Within GGA-PBEsol, the titanium-containing Σ = 3 (111)[11̄0] symmetrical tilt (coherent twin) boundary in face-centred cubic Cu (1.51 at/nm² of solute) (remark: the same calculation in r2SCAN missed its lab check; the solute's site lies off the boundary plane) is found to have a most negative segregation energy among the sites, from the most stable site in bulk Cu (negative = attractive) of 0.02 eV.
Within ωB97X-D3(BJ), the reactant complex of the gas-phase abstraction MoO2Br2 + H → MoO2Br + HBr (doublet) is found to have a molar entropy at 298 K and 1 bar referenced to the isolated reactants of -91.0 J/(mol K), a Mo–H distance for the extra bond between the two reactants of 1.85 angstrom, a Mayer bond order of the additional Mo–H bond between the two reactants of 0.51, a Hirshfeld fragment charge (first reactant) of -0.03 e and a total spin population on the atoms of the first reactant of 0.81.
Within rev-vdW-DF2, CH₃CH(CH)NC(CH₃)NCH(CH₃)CH₃(ads) on CoAl(110) with Al/Co termination (remark: this method missed its lab check; the program warned about an electronic state) is found to have a formation energy w.r.t. CH₄(g) + NH₃(g) + H₂(g) of 5.70 eV.
Within RPBE//r2SCAN+rVV10, the reaction N2(g) → N2* (addition to dangling bonds; one N atom bonds to each site) at an atom of a step's edge and a top atom bonded to it (bare C and bare Si) on stepped 4H-SiC(0001) surface with bilayer steps, H-terminated except at the reaction site (2.62 nm² supercell) (remark: r2SCAN+rVV10 missed its lab check on barriers) is found to have a surface reaction barrier from the adsorbed reactant, E_act of 1.24 eV, an apparent barrier referenced to separated reactants of 1.36 eV, a reverse activation barrier E_a(rev) of 0.05 eV and an overall reaction barrier, maximum energy rise from any state to a subsequent state of 1.36 eV.